Calculated properties

Cr2AlB2 (space group Cmmm)
functional: r²SCAN
electron occupation of the 3d subshell per chromium atom: 5.3
occupied Cr 3d band center relative to the Fermi level: -2.45 eV
electron occupation of the 3p subshell per aluminum atom: 2.0
occupied Al 3p band center relative to the Fermi level: -4.40 eV
electron occupation of the 2p subshell per boron atom: 2.5
occupied B 2p band center relative to the Fermi level: -5.43 eV